{"compound": "zinc diffusion in the Cu lattice", "method": "DFT (r2SCAN)", "remark": "this method missed its lab check", "E(substitutional Zn) − E(most stable Zn state there) [eV]": 0.00, "substitutional zinc–copper vacancy pair energy relative to the most stable zinc state there [eV]": 1.09}
{"compound": "diffusive transport of zinc along the Σ3[1-10](112) symmetric tilt GB in rhodium (fcc)", "method": "RPBE", "remark": "the same calculation in r2SCAN missed its lab check", "E(substitutional Zn) − E(most stable Zn state there) [eV]": 0.00, "substitutional zinc–rhodium vacancy pair energy relative to the most stable zinc state there [eV]": 1.26, "relative stability of the Zn interstitial/interstitialcy (energy above the lowest-energy Zn state there) [eV]": 1.83}